* lanthanum sesquioxide (La₂O₃) (space group #164), A-type structure, in tension along [2-1-10], other stresses relaxed: r2SCAN (remark: this method missed its lab check; in r2SCAN an instability sets in before the peak) ideal strength in tension (first peak of the true stress vs. strain curve) 15.9 GPa, ideal strength normalized by Young's modulus 0.183